DFT results

amorphous SiO₂ surface bearing 4.1 OH groups per nm², HfI4 adsorbed on a full inhibitor layer of (dimethylamino)trimethylsilane (bound by SiMe3(NMe2) + H* → SiC3H9* + C2H7N; 2.8 per nm²), 1.45 nm² surface unit cell by r2SCAN+rVV10 (remark: not checked against measurements; one patch of a glass that a learned potential made; the slab has a lower form) → E_ads of the molecule (negative = bound) -0.44 eV